Computed values

## Cu(111) (clean) vs. a-SiO2 (4.1 OH nm⁻²), initial uptake of HfCl4 after the inhibitor (dimethylamino)trimethylsilane (100 Pa; a layer with a one-molecule gap in each cell wherever it stays), at 10 Pa precursor
transition-state theory on r²SCAN+rVV10 (no better than guessing on published processes) results
remark: this method missed its lab check on sticking probabilities; first steps on ideal surfaces, not a film's selectivity; one patch of a glass that a learned potential made; the limits are for a further step that takes 1 s or no time; the slab has a lower form; this approach missed its lab check on selectivity; uptake on SiO2 may be too high
lower bound on the uptake rate on Cu(111) relative to that on SiO2 at 150 °C, as log10: -1.5
lower bound on the uptake rate on Cu(111) relative to that on SiO2 at 250 °C, as log10: -3.5
upper limit of log10 of the uptake rate on Cu(111) over that on SiO2 at 150 °C: 1.5
upper limit of log10 of the uptake rate on Cu(111) over that on SiO2 at 250 °C: 2.0